Calculated properties

[rev-vdW-DF2] BiS3Sb2ScTe3 (Pm): cell volume per atom = 29 Å3/atom
[r2SCAN] Rb2CaMgSb2 (P-4m2): polycrystalline shear modulus in the Voigt-Reuss-Hill approximation = 12.13 GPa, Young's modulus (Voigt–Reuss–Hill average) = 30.65 GPa, second-order elastic constant C11 = 45.05 GPa, second-order elastic constant C12 = 9.57 GPa, second-order elastic constant C13 = 13.29 GPa
[HSE06] IrPt (I4_1/amd): second-order elastic constant C13 = 245.3 GPa, second-order elastic constant C33 = 520.2 GPa, second-order elastic constant C44 = 165.8 GPa, ν_H = 0.303, polycrystalline longitudinal sound velocity = 4.948 km/s, transverse elastic wave velocity in the polycrystal = 2.628 km/s
[PET-OMAD-S (machine-learned potential)] Ir2TiYZr (I-4m2): K_0 = 140 GPa
[EAM (force field)] Pd5Pt3 (I-4m2): cell volume per atom = 15 Å3/atom
[MACE-MPA-0+D3(BJ) (machine-learned potential)] AlLaO6P2 (R-3m), at 15 GPa: cell volume per atom = 11 Å3/atom
[PBEsol] Bi2CuZr6 (P-62m): cell volume per atom = 22 Å3/atom
[r2SCAN] Pb3Mg2S5 (I4/mmm): ΔE_f = -1.0 eV/atom
[MACE-MPA-0 (machine-learned potential)] γ-titanium monoaluminide (P4/mmm), uniaxially strained by +2.25% along [110]: lowest ω_opt(Γ) (< 0 if imaginary) = 220.5 cm^-1
[PBEsol] Sn4PbSiN2 (P2/m): ΔE_f = 0.4 eV/atom
[Stillinger-Weber (force field)] CdHgSe3Zn (P3m1), using the CdHgZnS3 cell parameters: K_0 = 84 GPa
[r²SCAN+D3(BJ)] BeBr2 (Ibam): effective mass of electrons = 0.55 m0